First-principles data

Q: What does DFT-HSE06 give for tetragonal Cs₂YbBrCl₃ (space group I4mm, #107)?
A: The theoretical min. direct gap is 2.89 eV, the theoretical band-gap energy (incl. SOC) is 2.26 eV and the theoretical Eg^dir (with SOC) is 2.26 eV.

Q: What does DFT-HSE06 give for monoclinic Na₃UI₂Br₆ (space group C2/m, #12)?
A: The theoretical min. direct gap is 1.61 eV.

Q: What does DFT-HSE06 give for monoclinic BaSr₂UO₆ (space group Pc, #7)?
A: The theoretical min. direct gap is 4.20 eV, the theoretical band-gap energy (incl. SOC) is 3.83 eV and the theoretical Eg^dir (with SOC) is 3.85 eV.

Q: What does DFT-HSE06 give for CsAl(NH2)4 (space group P4/n)?
A: The theoretical min. direct gap is 4.99 eV and the theoretical band-gap energy (incl. SOC) is 4.94 eV.

Task: estimate the DFT-HSE06 result for orthorhombic C₆H₄CuNO₂ (space group Fdd2, #43).
Answer: theoretical min. direct gap 2.20 eV and theoretical band-gap energy (incl. SOC) 2.19 eV

Task: estimate the DFT-HSE06 result for PtC4O2N2H10Cl2 (space group P-1).
Answer: theoretical min. direct gap 4.33 eV, theoretical band-gap energy (incl. SOC) 4.04 eV and theoretical Eg^dir (with SOC) 4.07 eV

Q: What does DFT-r2SCAN give for orthorhombic YAuGeS₃ (space group Cmcm, #63)?
A: The theoretical min. direct gap is 1.07 eV and the theoretical band-gap energy (incl. SOC) is 0.99 eV.

Q: What does DFT-HSE06 give for monoclinic Sb₂P₅O₁₆ (space group Pc, #7)?
A: The theoretical min. direct gap is 2.17 eV and the theoretical band-gap energy (incl. SOC) is 1.41 eV.

Q: What does DFT-HSE06 give for triclinic FrCuFeF₆ (space group P1, #1)?
A: The theoretical min. direct gap is 3.86 eV and the theoretical band-gap energy (incl. SOC) is 3.85 eV.

Q: What does DFT-HSE06 give for monoclinic CuOF₂ (space group C2/m, #12)?
A: The theoretical min. direct gap is 3.80 eV.

Task: estimate the r2SCAN+rVV10 result for monoclinic Ca₄BiAsI₂ (space group P2/m, #10).
Answer: theoretical min. direct gap 1.20 eV and theoretical band-gap energy (incl. SOC) 0.88 eV

Q: What does DFT-HSE06 give for rhombohedral HgGa₄As₄Se (space group R3m, #160)?
A: The theoretical min. direct gap is 0.99 eV, the theoretical band-gap energy (incl. SOC) is 0.86 eV and the theoretical Eg^dir (with SOC) is 0.86 eV.

Q: What does GW (G0W0@r2SCAN) give for Ag2BeGeS4 (space group I-4)?
A: The theoretical min. direct gap is 2.80 eV, the renormalisation factor Z at the valence-band maximum is 0.77, the quasiparticle weight at the conduction band minimum is 0.79, the theoretical band-gap energy (incl. SOC) is 2.79 eV and the theoretical Eg^dir (with SOC) is 2.79 eV.

Task: estimate the DFT-HSE06 result for orthorhombic Na₇NbP₄ (space group Pmn2₁, #31).
Answer: theoretical min. direct gap 2.01 eV and theoretical band-gap energy (incl. SOC) 1.89 eV

Task: estimate the r2SCAN+rVV10 result for orthorhombic Fr₂LiAlAs₂ (space group Ibam, #72).
Answer: theoretical min. direct gap 1.65 eV, theoretical band-gap energy (incl. SOC) 1.53 eV and theoretical Eg^dir (with SOC) 1.53 eV

Task: estimate the DFT-HSE06 result for trigonal Pa₂AsON (space group P3m1, #156).
Answer: theoretical min. direct gap 0.37 eV